First-principles data

Within PBEsol, BiAuPt6 (space group No. 225) is found to have a heat of formation of 0.01 eV atom⁻¹.
Within PBEsol, Cd2Mg2SeS3 (space group No. 1) is found to have a heat of formation of -0.94 eV atom⁻¹.
Within PET-OMAD-S (machine-learned potential), Al2MoTa3C2 (space group No. 156) is found to have a heat of formation of -0.49 eV atom⁻¹.
Within HSE06, V2Co3Ni (space group Cmmm) is found to have a heat of formation of 0.25 eV atom⁻¹.
HfScPdAu3 (space group Imm2) was studied in vdW-DF-cx (remark: doubtful: it includes the strain energy of another functional's geometry), where its heat of formation equals -0.81 eV atom⁻¹.
RhIrMo2 (space group No. 25) was studied in PET-OMat-S (machine-learned potential), where its heat of formation equals -0.28 eV atom⁻¹.
TiCaLi2O4 (space group No. 121) was studied in MACE-MPA-0 (machine-learned potential), where its heat of formation equals -2.84 eV atom⁻¹.
Within vdW-DF2, Sc2CuGa3 (space group P3m1) is found to have a heat of formation of -0.44 eV atom⁻¹.
Within r²SCAN, Sr3BaH6Br2 (space group No. 8) is found to have a heat of formation of -1.17 eV atom⁻¹.
YNi2SiP (space group I4mm) was studied in MACE-MPA-0 (machine-learned potential), where its heat of formation equals -0.95 eV atom⁻¹.
Within PET-MAD-S 1.6 (machine-learned potential), W2MoNb2Al (space group No. 12) is found to have a heat of formation of -0.01 eV atom⁻¹.
Within PET-MAD-S 1.6 (machine-learned potential), CdZn2MgCa (space group No. 119) is found to have a heat of formation of -0.25 eV atom⁻¹.
Within RPA@r2SCAN, cubic BiCaAu is found to have a heat of formation of -0.73 eV atom⁻¹.
ZrY2Mg3 (space group No. 123) was studied in LDA, where its heat of formation equals -0.02 eV atom⁻¹.
LaLiS2 (space group No. 141) was studied in r²SCAN, where its heat of formation equals -2.10 eV atom⁻¹.
Within PBEsol, ZnCdMg2O4 (space group No. 166) is found to have a heat of formation of -1.99 eV atom⁻¹.
TaNb2Si2 (space group P4/mbm) was studied in PBEsol, where its heat of formation equals -0.70 eV atom⁻¹.
HgMgLiP (space group No. 216) was studied in PET-OMat-S (machine-learned potential), where its heat of formation equals -0.33 eV atom⁻¹.
FeTaO4 (space group F222) was studied in r²SCAN, where its heat of formation equals -2.49 eV atom⁻¹.
TaW3 (space group No. 123) was studied in PET-OMAD-S (machine-learned potential), where its heat of formation equals -0.06 eV atom⁻¹.
Within r2SCAN+D3(BJ), TiScNO2 (space group No. 24) is found to have a heat of formation of -2.90 eV atom⁻¹.
CaAu2In2 (space group I4/mmm) was studied in PET-OMat-S (machine-learned potential), where its heat of formation equals -0.50 eV atom⁻¹.
Within r2SCAN+rVV10+SOC, Pb4AsSbBr2 (space group No. 10) is found to have a heat of formation of -0.46 eV atom⁻¹.
AgAlSnS4 (space group I-4) was studied in MACE-MPA-0+D3(BJ) (machine-learned potential), where its heat of formation equals -0.66 eV atom⁻¹.
HgMg3O4 (space group No. 156) was studied in PBEsol, where its heat of formation equals -2.01 eV atom⁻¹.
SnSi4C5 (space group No. 119) was studied in PET-OMAD-S (machine-learned potential), where its heat of formation equals 0.00 eV atom⁻¹.
Experimentally, ZnAg2GeS4 (phase not stated) has a formation enthalpy of -449.2 kJ/mol (298 K). Within LDA, kesterite-type ZnAg2GeS4 (remark: doubtful: it includes the strain energy of another functional's geometry) is found to have a heat of formation of -0.44 eV atom⁻¹.
Li2Ba2ZrSe5 (space group C2/m) was studied in BEEF-vdW, where its heat of formation equals -1.66 eV atom⁻¹.
Within LDA, AuCaSb (space group No. 186) is found to have a heat of formation of -0.90 eV atom⁻¹.
SnAgI3 (space group No. 1) was studied in SevenNet-l3i5+D3(BJ) (machine-learned potential) (remark: doubtful), where its heat of formation equals -0.61 eV atom⁻¹.
Within r²SCAN, Al3CuRhPt (space group No. 139) is found to have a heat of formation of -0.80 eV atom⁻¹.
Measurements on Zr2Si (I4/mcm) find a formation enthalpy of -210 kJ/mol (298 K). Within MACE-MPA-0 (machine-learned potential), Zr2Si (space group No. 140) is found to have a heat of formation of -0.78 eV atom⁻¹.